Computed values

1. θ-CuAl2 [I4/mcm], Sn on Al's site: PBEsol (remark: not checked against measurements) lowest eigenvalue of the elastic dipole tensor (positive for lattice expansion) 4.6 eV, intermediate principal elastic dipole component (sign convention: positive = expansive) 5.4 eV, largest eigenvalue of the defect force-dipole tensor (positive when the defect expands the lattice) 6.9 eV
2. bare AlN(10-10), surface N atom (bonded to 3 Al, and to Al of the adsorbate; level with the adsorbate-free surface's top heavy atom) beside intact adsorbed AlMe2Cl, coverage 1.08 per nm²: HSE06 ΔSCF on r2SCAN+rVV10 geometries (remark: its lab check passed, but had no case like this; at best metastable, as a reacted form is lower) N 1s XPS binding energy referred to the vacuum level of the surface before adsorption and calibrated to a single measured peak 401.37 eV, N 1s relative binding energy (substrate line set to zero) 0.25 eV
3. InGaZnO₄ (amorphous, 6.9 surface OH per nm²), C atom (bonded to H and 2 C) of intact adsorbed hexafluoroacetylacetone (enol), areal coverage of 0.86 per square nanometer: r2SCAN ΔSCF on r2SCAN+rVV10 geometries (remark: not checked against measurements; one small patch, and a learned potential made the glass; the surface is metastable, as it has a lower form; at best metastable, as a reacted form is lower; a bond of the surface opens) C 1s core-level shift (CLS) referenced to C bonded to H and 2 C atoms in gas-phase hexafluoroacetylacetone (Hhfac) -2.25 eV, initial-state part of the C 1s shift (relative to C bonded to H and 2 C in gaseous Hhfac) -0.99 eV, final-state (screening) part of the C 1s shift (relative to C bonded to H and 2 C in gaseous Hhfac) -1.26 eV
4. gas-phase reaction W(OtBu)6 + H2O → W(OH)(OtBu)5 + tBuOH: PBE0-D3(BJ) (remark: not checked against measurements; the barrier from the reactants' complex may be much higher) single-step enthalpy barrier at 298 K from separated reactants 162.0 kJ mol⁻¹, entropic term ΔS‡ of the one-step barrier at 298 K and 1 bar, measured from separated reactants -193 J/(mol K)
5. a single Co adatom on Ru(0001) with In in a quarter of its top layer: transition-state theory on r2SCAN+rVV10 with PBEsol's prefactor (remark: not checked against measurements; the slab's magnetism may be an artefact; the added element's arrangement is assumed) single-path hopping rate in the most favourable direction at 25 °C 3.0 s⁻¹, single-path hopping rate in the most favourable direction at 100 °C 810 s⁻¹, single-path hopping rate in the most favourable direction at 250 °C 480000 s⁻¹, single-path hopping rate in the most favourable direction at 400 °C 1.7e+07 s⁻¹
6. O vacancy close to the o-Hf₀.₅Zr₀.₅O₂(100)/a-SiO₂ heterointerface, interface 2 + 1.8 Å into o-Hf₀.₅Zr₀.₅O₂, 1 hafnium + 2 zirconium neighbours: TASK (remark: one site in one model; the same calculation in HSE06 missed its lab check) U_eff = E(q+1) + E(q−1) − 2E(q) at q = 0 0.99 eV, U_eff = E(q+1) + E(q−1) − 2E(q) at q = -1 -0.21 eV
7. Pca2₁ HfO₂ with Sc on 6.25% and Nb on 6.25% of the cation sites, zero pressure, single Hf₂₈Sc₂Nb₂O₆₄ SQS realization, uniform (no nucleation or domain walls) switching via Pbcm with through-plane O displacement past the cations: HSE06 on r2SCAN+rVV10 geometries calculated band-gap energy (at the transition state) 4.73 eV
8. an α-In2Se3-type monolayer of In2Se3, at +1% biaxial strain, in a form with sixfold metals and the middle anion moved along a lattice vector, on the polar form's lattice: r²SCAN (remark: not checked against measurements) energy measured from that of the polar configuration 79.74 meV per 5-atom cell
9. reaction Al(CH3)3* → Al(CH3)2* + CH3* on Al-terminated RuAl(100) precovered with 1.9 tmm per nm², 1.07 nm² cell, tmm: trimethylenemethane: harmonic transition-state theory on r2SCAN+rVV10//rev-vdW-DF2 (remark: the same calculation in rev-vdW-DF2 missed its lab check on clean surfaces' barriers; may be too fast, as any rise to the separated fragments isn't counted) log10 of the forward rate coefficient in s⁻¹ at 200 °C -0.1, log10 of the forward rate coefficient in s⁻¹ at 300 °C 2.1, log10 of the forward rate coefficient in s⁻¹ at 400 °C 3.7, log₁₀ of the reaction probability per gas-surface collision at 300 °C, without blocking by the layer -2.2
10. bare Mo(110), N atom (bonded to 2 N, and to Mo of the surface) of intact adsorbed benzotriazole, coverage 0.89 per nm²: r2SCAN ΔSCF on r2SCAN+rVV10 geometries (remark: not checked against measurements) core-level N 1s binding-energy shift (relative to N bonded to 2 N in gaseous benzotriazole, after adding the adsorbate-free surface's work function) -2.42 eV, initial-state part of the N 1s shift (relative to N bonded to 2 N in gaseous benzotriazole, after adding the adsorbate-free surface's work function) 0.74 eV, final-state (screening) part of the N 1s shift (relative to N bonded to 2 N in gaseous benzotriazole, after adding the adsorbate-free surface's work function) -3.16 eV
11. Si(001)-2×1:H (otherwise fully H-covered) at −3.0% in-plane strain, reaction Cl* + H* → HCl(g) (recombinative desorption; both atoms leave one Si atom) with both atoms from the first of two neighbouring top atoms that aren't dimerised (SiH-Cl and SiH-H), cell cross-section 2.22 nm² parallel to the surface: RPBE//r2SCAN+rVV10 (remark: r2SCAN+rVV10 missed its lab check on barriers) energy barrier 2.21 eV, reverse barrier height with respect to the products in their adsorbed state 0.55 eV
12. an adlayer of NO on Al-terminated Al3Ta(110), 1.4 nm² cell: rev-vdW-DF2 (remark: the surface itself rearranges; at best metastable in rev-vdW-DF2; lies above a mixture of thinner and denser layers in rev-vdW-DF2) electron work function at a surface coverage of 4.3 nm⁻² 5.51 eV
13. Si-C bond-breaking step in the wet etch of Si(OH)₃-CH₃ (cluster model of an organosilicate low-k dielectric) by aqueous OH⁻ with N(CH₃)₄⁺, 3 additional explicit water molecules, 1 M preassociated etchant, associative pathway: LC-ωPBE-D3(BJ)/SMD//B3LYP-D4 (remark: this method missed its lab check; the change with temperature is unreliable; B3LYP-D4 and ωB97M-V disagree, so the saddle may be misplaced) log10 of the Eyring rate constant per bond (s⁻¹) at 80 °C and 1 M preassociated etchant -8.6
14. polar orthorhombic HfO₂ doped with 12.5% Ce (cation-site basis), dopant-ordered by filling adjacent cation planes perpendicular to the Pca2_1 c axis in turn, fully relaxed Hf₂₈Ce₄O₆₄ supercell: r2SCAN+rVV10 mean static dielectric constant at fixed strain 23.7, clamped static relative permittivity along a (long axis) 21.0, clamped static relative permittivity along b 24.9, static dielectric constant along the polar c axis at fixed strain 25.2
15. tetragonal (P42/nmc) ZrO2 with Ga on 6.25% of the cation sites and Ta on 6.25% of the cation sites, stress-free, one quasi-random Zr28Ga2Ta2O64 cell: r2SCAN+rVV10 (remark: this method missed its lab check; the cell is held, and may deform if free) mean static dielectric constant at fixed strain 54.9, smallest principal component of the clamped static dielectric tensor 18.0, ε2^S (static, ε1^S ≤ ε2^S ≤ ε3^S, principal values) 67.9, largest principal static dielectric constant at fixed strain 78.7
16. sinoite (disilicon dinitride oxide), vanadium atom occupying a Si lattice site: DD-RSH-CAM (remark: this method missed its lab check on levels) emission linewidth at 300 K for electron capture by the 0 charge state 0.85 eV
17. P in place of one Ni atom in the top plane of the Ni-terminated δ-Ni2Si(100) surface, axes b < a < c: BEEF-vdW on rescaled rev-vdW-DF2 geometries (remark: the same calculation in rev-vdW-DF2 missed its lab check on pure metals; the clean slab may be magnetic; metastable, as the impurity lies lower away from the site) P_Ni defect formation energy with chemical potentials from gas-phase PH₃ minus 3/2 H₂ for P and the ferromagnetic elemental solid for Ni -0.30 eV
18. Ir(111), with a quarter layer of O in fcc hollows (2×2), N atom (in C10H28N5Ta; bonded to 2 C and Ta; N-C 1.45 to 1.46 Å, N-Ta 2.01 Å; one of 3 alike) of reacted Ta(NMe2)5 (split into C10H28N5Ta (on Ir and O) and 2 × H (on Ir)), coverage 0.98 per nm²: PBEsol ΔSCF on r2SCAN+rVV10 geometries (remark: not checked against measurements; other products may be lower) N 1s core-level shift with respect to the mean of the nonequivalent N sites bound to 2 C and Ta in gaseous PDMAT after adding the adsorbate-free surface's work function 0.65 eV
19. α-quartz SiO2(10-10) with 7.6 vicinal silanols per nm², band of the Si-O stretch of OH bonded to Si (mixed with the motion of the slab's own bonds; the lower in wavenumber of 2 such; 5 modes per cell), cell covering 1.3 square nanometres: r2SCAN+rVV10 (remark: such values missed their lab check in r2SCAN+rVV10) intensity-weighted average harmonic wavenumber 897 cm⁻¹, harmonic freq. (deuterated, H → D) 890 cm⁻¹
20. CO adlayer on the Rh(111) surface, 1.01 nm² of surface per periodic cell: rev-vdW-DF2 (remark: lies above a mixture of thinner and denser layers in rev-vdW-DF2) electron work function at a surface coverage of 13.9 nm⁻² 7.06 eV, adsorbate Bader charge, averaged over the adlayer, at 13.9 adsorbates/nm² -0.15 e
21. bare W(110) surface, MoCl5 adsorbed on a full inhibitor layer of C6H6 (bound by C6H6 → C6H5* + ½ H2; 2.7 per nm²), cell footprint 1.48 nm²: optB88-vdW//r2SCAN+rVV10 (remark: not checked against measurements; it binds more strongly between the inhibitors; the adsorbed precursor is ionized, so this holds only at about one per cell) energy change on adsorption of the intact molecule (negative if bound) -1.69 eV
22. gas-phase dissociative electron attachment e⁻ + Mo(iPr)Cl5 → Mo(iPr)Cl4⁻ + Cl: r2SCAN-D4//ωB97X-D3(BJ) (remark: not checked against measurements) thermochemical onset at 0 K -1.61 eV
23. clean p(2×2)-reconstructed Ge(100) surface with asymmetric dimers, reaction SiH3Me → SiH2Me* + H* (SiH3Me = methylsilane), cell footprint 1.28 nm²: HSE06-D3(BJ)//r2SCAN+rVV10 (remark: r2SCAN+rVV10 missed its lab check on barriers; a lower path may exist) transition-state energy relative to the adsorbed state 0.71 eV, ΔE‡ relative to the separated reactants 0.08 eV
24. 4H-carborundum [P6₃mc], Tc atom occupying a Si lattice site, charge-state-specific ground-state geometry: r²SCAN (remark: not checked against measurements) defect relaxation volume in charge state -1 at EF = E_VBM 6.8 Å³, relaxation volume for q = -1, EF at the CBM 6.4 Å³, dE_f/dε_∥ ((001) biaxial strain, tension positive, charge state -1, EF = E_VBM) -147 meV/%, strain sensitivity of the charged-state formation energy at the VBM, q = -1, uniaxial tensile stress along [100], signed per unit tensile strain -59 meV/%